Calculated properties

* orthorhombic Pt₂InAs [Pmn2₁, #31], (100)-oriented surface, 7.4 Å thick film: GGA-PBEsol density of states N(E) averaged over approximately E_F ± 0.2 eV 0.380 states/eV per atom
* MnP-type nickel monosilicide, (001)-oriented surface, 8.4 Å thick film: GGA-PBE density of states N(E) averaged over approximately E_F ± 0.2 eV 0.477 states/eV per atom
* cubic TiNbRu₂ [Fm3̄m, #225], (110)-oriented surface, 4.4 Å thick film: optB88-vdW density of states N(E) averaged over approximately E_F ± 0.2 eV 0.855 states/eV per atom
* hexagonal La₃ScGe₃ [P6̄m2, #187]: GGA-PBE (remark: doubtful) density of states N(E) averaged over approximately E_F ± 0.2 eV 0.306 states/eV per atom
* CuSn3O4 [Pmm2], sheet, 1 layer: LDA density of states N(E) averaged over approximately E_F ± 0.2 eV 0.107 states/eV per atom
* hexagonal RhCu [P6̄m2, #187], (112̄0)-oriented surface, 5.3 Å thick film: LDA density of states N(E) averaged over approximately E_F ± 0.2 eV 1.729 states/eV per atom
* PtCu4 [Immm], (001) surface, 19.7 Å film: GGA-PBE density of states N(E) averaged over approximately E_F ± 0.2 eV 0.394 states/eV per atom
* monoclinic SbNbSe₄ [P2/m, #10], 2D sheet, 1L: optB88-vdW density of states N(E) averaged over approximately E_F ± 0.2 eV 0.199 states/eV per atom
* orthorhombic YAlSi [Cmcm, #63], (110)-oriented surface, 11.1 Å thick film: WC density of states N(E) averaged over approximately E_F ± 0.2 eV 0.457 states/eV per atom
* BYNO (Ba₂YNbO₆), thin film exposing the (110) face, ~9 Å thick, outermost O replaced by Te: GGA-PBEsol (remark: doubtful) density of states N(E) averaged over approximately E_F ± 0.2 eV 0.406 states/eV per atom
* NiW, (110) film, about 9 Å thick, with Mn for the outermost W: r²SCAN density of states N(E) averaged over approximately E_F ± 0.2 eV 0.695 states/eV per atom, electron spin polarization in an energy window around E_F -6.33 %, highest spin moment of any atom 3.933 μB
* orthorhombic copper germanium selenide: LDA density of states N(E) averaged over approximately E_F ± 0.2 eV 0.175 states/eV per atom